HgCd3S2Te2 (space group P3m1) was studied in MACE-MPA-0 (machine-learned potential), where its lowest optical phonon at the zone centre (negative if imaginary) equals 22.91 cm⁻¹.